Computed values

Compound  Symmetry  Case  Method  Remark  Density of states within about 0.4 eV of the Fermi energy [states/eV per atom]
intermetallic Al3Pb  Pm-3m  -  PBE  doubtful  0.480
In2Ga4P3Sb3  Pmm2  -  PBE+D3  -  0.046
FeB-type hafnium monosilicide  -  Nb_{Hf} center, 6.25% Nb substitution  r2SCAN  -  0.267
tantalum niobium nitride (Ta2Nb3N5)  P-6m2  Ti_{Ta} center, 1 of 8 replaced  PBE  doubtful  0.163